Calculated properties

1. CdZn2HgSTe3 (Amm2): Stillinger-Weber (force field) GH 21.76 GPa, isotropic Young's modulus in the Voigt–Reuss–Hill (VRH) scheme 57.89 GPa, largest normal-mode wavenumber at the simulation cell's Brillouin-zone center 399.2 1/cm, mixing enthalpy with respect to Amm2 CdHg3STe3 and Amm2 CdZn3STe3 8.205 meV per atom, ν_VRH 0.330, vL (polycrystal) 3.707 km s⁻¹
2. SrScAgSSe2 (Cmcm): PET-OMat-S (machine-learned potential) GH 26.65 GPa, isotropic Young's modulus in the Voigt–Reuss–Hill (VRH) scheme 68.14 GPa, largest normal-mode wavenumber at the simulation cell's Brillouin-zone center 272.1 1/cm, ν_VRH 0.278, vL (polycrystal) 4.123 km s⁻¹, transverse elastic wave velocity in the polycrystal 2.285 km s⁻¹
3. Cr6N2AsP (I-42m): r2SCAN (remark: doubtful) GH 85.05 GPa, isotropic Young's modulus in the Voigt–Reuss–Hill (VRH) scheme 219.7 GPa, largest normal-mode wavenumber at the simulation cell's Brillouin-zone center 630.0 1/cm, mixing enthalpy with respect to I4/mcm Cr3NAs and I4/mcm Cr3NP -0.367 meV per atom, ν_VRH 0.291, vL (polycrystal) 6.564 km s⁻¹
4. MnCo2Ni12 (C2/m): MACE-MPA-0 (machine-learned potential) GH 94.87 GPa, isotropic Young's modulus in the Voigt–Reuss–Hill (VRH) scheme 245.7 GPa, largest normal-mode wavenumber at the simulation cell's Brillouin-zone center 269.9 1/cm, mixing enthalpy with respect to R-3m CoNi4 and R-3m MnNi4 -6.007 meV per atom, ν_VRH 0.295, vL (polycrystal) 6.088 km s⁻¹
5. Si5Ge2CSn2 (Cm): GFN1-xTB (tight binding) GH 35.98 GPa, isotropic Young's modulus in the Voigt–Reuss–Hill (VRH) scheme 95.02 GPa, largest normal-mode wavenumber at the simulation cell's Brillouin-zone center 764.4 1/cm, ν_VRH 0.321, empirically predicted hardness HV 5.432 GPa, vL (polycrystal) 5.703 km s⁻¹
6. ordered Cd0.2Hg0.8Te (Imm2): SevenNet-l3i5+D3(BJ) (machine-learned potential) GH 10.73 GPa, isotropic Young's modulus in the Voigt–Reuss–Hill (VRH) scheme 29.40 GPa, ν_VRH 0.369, vL (polycrystal) 2.656 km s⁻¹, transverse elastic wave velocity in the polycrystal 1.208 km s⁻¹, Debye temperature ΘD from the average sound velocity 123.9 K; vs lab value: Cd0.2Hg0.8Te (alloy, F-43m): Young's modulus 48.1 GPa (single crystal, (111) face, Bridgman-grown)
7. ordered AgSnSi0.5Ge1.5Te4 (C2/m): SevenNet-l3i5 (machine-learned potential) GH 23.48 GPa, isotropic Young's modulus in the Voigt–Reuss–Hill (VRH) scheme 60.16 GPa, largest normal-mode wavenumber at the simulation cell's Brillouin-zone center 168.5 1/cm, mixing enthalpy with respect to P2/m AgSnGe2Te4 and P2/m AgSnSi2Te4 -2.432 meV per atom, ν_VRH 0.281, vL (polycrystal) 3.455 km s⁻¹
8. Ti8PbSi3N4 (R-3m): MACE-MPA-0 (machine-learned potential) GH 77.18 GPa, isotropic Young's modulus in the Voigt–Reuss–Hill (VRH) scheme 200.9 GPa, elastic constant C11 292.7 GPa, elastic constant C12 106.7 GPa, elastic constant C13 112.9 GPa, elastic constant C33 269.5 GPa
9. Cd2ZnS2Se (Cmc21): PBEsol GH 20.53 GPa, isotropic Young's modulus in the Voigt–Reuss–Hill (VRH) scheme 55.58 GPa, ν_VRH 0.353, vL (polycrystal) 4.247 km s⁻¹, transverse elastic wave velocity in the polycrystal 2.022 km s⁻¹, Debye temperature ΘD from the average sound velocity 235.2 K
10. Sc4Zn3Al (R-3m): PET-OMAD-S (machine-learned potential) GH 42.47 GPa, isotropic Young's modulus in the Voigt–Reuss–Hill (VRH) scheme 107.2 GPa, elastic constant C11 151.4 GPa, elastic constant C12 46.09 GPa, elastic constant C13 27.37 GPa, elastic constant C33 170.3 GPa
11. Au4LiPd2 (Immm): PET-MAD-S 1.6 (machine-learned potential) GH 28.79 GPa, isotropic Young's modulus in the Voigt–Reuss–Hill (VRH) scheme 79.88 GPa, largest normal-mode wavenumber at the simulation cell's Brillouin-zone center 327.6 1/cm, mixing enthalpy with respect to Immm Au4Li3 and Immm Au4Pd3 -18.74 meV per atom, ν_VRH 0.388, vL (polycrystal) 3.266 km s⁻¹
12. ordered Cs0.25Rb0.75AuO (Imm2): PBEsol GH 11.68 GPa, isotropic Young's modulus in the Voigt–Reuss–Hill (VRH) scheme 30.79 GPa, largest normal-mode wavenumber at the simulation cell's Brillouin-zone center 548.1 1/cm, mixing enthalpy with respect to I4/mmm RbAuO and I4/mmm CsAuO 4.297 meV per atom, ν_VRH 0.318, vL (polycrystal) 2.484 km s⁻¹
13. CoAl6Si2 (P-62m): PET-OMat-S (machine-learned potential) GH 35.91 GPa, isotropic Young's modulus in the Voigt–Reuss–Hill (VRH) scheme 95.10 GPa, elastic constant C11 159.2 GPa, elastic constant C12 76.16 GPa, elastic constant C13 56.17 GPa, elastic constant C33 126.4 GPa
14. ordered Ba2Si0.5Ge0.5 (R-3m): PBEsol GH 10.66 GPa, isotropic Young's modulus in the Voigt–Reuss–Hill (VRH) scheme 27.69 GPa, elastic constant C11 36.42 GPa, elastic constant C12 14.47 GPa, elastic constant C13 18.11 GPa, elastic constant C33 32.56 GPa
15. rock-salt yttrium monobismuthide (Fm-3m): PET-OMat-S (machine-learned potential) GH 26.07 GPa, isotropic Young's modulus in the Voigt–Reuss–Hill (VRH) scheme 66.88 GPa, elastic constant C11 118.9 GPa, elastic constant C12 17.43 GPa, elastic constant C44 16.12 GPa, ν_VRH 0.283
16. BeZn3Se2S2 (Cmm2): PET-MAD-S 1.6 (machine-learned potential) GH 38.41 GPa, isotropic Young's modulus in the Voigt–Reuss–Hill (VRH) scheme 97.70 GPa, largest normal-mode wavenumber at the simulation cell's Brillouin-zone center 493.3 1/cm, mixing enthalpy with respect to P-43m BeZn3Se4 and P-43m BeZn3S4 11.88 meV per atom, ν_VRH 0.272, vL (polycrystal) 5.213 km s⁻¹
17. Ta4Nb3N7 (P-6m2): MACE-MPA-0 (machine-learned potential) GH 173.3 GPa, isotropic Young's modulus in the Voigt–Reuss–Hill (VRH) scheme 454.6 GPa, elastic constant C11 672.6 GPa, elastic constant C12 278.7 GPa, elastic constant C13 232.7 GPa, elastic constant C33 788.0 GPa
18. MgTl2SiSe4 (I-42m): PET-MAD-S 1.6 (machine-learned potential) GH 11.11 GPa, isotropic Young's modulus in the Voigt–Reuss–Hill (VRH) scheme 29.39 GPa, elastic constant C11 44.14 GPa, elastic constant C12 16.32 GPa, elastic constant C13 14.48 GPa, elastic constant C33 75.47 GPa
19. VWAsP (Pmn21): SevenNet-0 (machine-learned potential) GH 44.50 GPa, isotropic Young's modulus in the Voigt–Reuss–Hill (VRH) scheme 121.5 GPa, ν_VRH 0.366, vL (polycrystal) 4.776 km s⁻¹, transverse elastic wave velocity in the polycrystal 2.198 km s⁻¹, Debye temperature ΘD from the average sound velocity 296.6 K
20. Rh4CuNi3Al4 (Amm2): SevenNet-l3i5 (machine-learned potential) GH 12.90 GPa, isotropic Young's modulus in the Voigt–Reuss–Hill (VRH) scheme 37.34 GPa, largest normal-mode wavenumber at the simulation cell's Brillouin-zone center 427.1 1/cm, ν_VRH 0.447, vL (polycrystal) 4.475 km s⁻¹, transverse elastic wave velocity in the polycrystal 1.384 km s⁻¹
21. Nb2Co3Al (P63/mmc): MACE-MPA-0 (machine-learned potential) GH 71.61 GPa, isotropic Young's modulus in the Voigt–Reuss–Hill (VRH) scheme 191.8 GPa, elastic constant C11 327.6 GPa, elastic constant C12 126.5 GPa, elastic constant C13 146.0 GPa, elastic constant C33 299.4 GPa
22. Pu4Sb3P (Pm-3m): PET-OMat-S (machine-learned potential) GH 33.17 GPa, isotropic Young's modulus in the Voigt–Reuss–Hill (VRH) scheme 82.83 GPa, largest normal-mode wavenumber at the simulation cell's Brillouin-zone center 156.4 1/cm, mixing enthalpy with respect to Fm-3m PuSb and Fm-3m PuP 98.77 meV per atom, ν_VRH 0.248, vL (polycrystal) 3.164 km s⁻¹
23. Cd4MgZnS6 (P1): PET-OMat-S (machine-learned potential) GH 20.17 GPa, isotropic Young's modulus in the Voigt–Reuss–Hill (VRH) scheme 54.01 GPa, largest normal-mode wavenumber at the simulation cell's Brillouin-zone center 334.7 1/cm, mixing enthalpy with respect to Cc Cd2MgS3 and Cc Cd2ZnS3 1.355 meV per atom, ν_VRH 0.339, vL (polycrystal) 4.474 km s⁻¹
24. Ca2Cd2P3 (C2/m): PET-OMAD-S (machine-learned potential) GH 34.84 GPa, isotropic Young's modulus in the Voigt–Reuss–Hill (VRH) scheme 87.01 GPa, largest normal-mode wavenumber at the simulation cell's Brillouin-zone center 408.0 1/cm, ν_VRH 0.249, vL (polycrystal) 4.872 km s⁻¹, transverse elastic wave velocity in the polycrystal 2.818 km s⁻¹